We ran r2SCAN+rVV10 on a zero-bias MIM junction of FE Hf0.5Zr0.5O2(001) (Pca2_1) with W(110) on both sides (8 cation planes thick, ordered alloy, bcc W strained to fit the film, abrupt single-domain model, polarization counted from cubic fluorite, with Ta in place of the metal of the electrode's first plane at its top interface, polarized away from the top interface, at the interface that the polarization points away from) (remark: not checked against measurements) and found that its interfacial O–Ta contact density (O in the film, Ta in the electrode) is 20.2 per nm², its minimum d(O–Ta) across the interface (film O, electrode Ta) is 2.06 Å, its average O–Ta contact length (O in the film, Ta in the electrode) is 2.20 Å, its interfacial Hf–Ta contact density (Hf in the film, Ta in the electrode) is 16.4 per nm², its minimum d(Hf–Ta) across the interface (film Hf, electrode Ta) is 3.05 Å and its average Hf–Ta contact length (Hf in the film, Ta in the electrode) is 3.62 Å.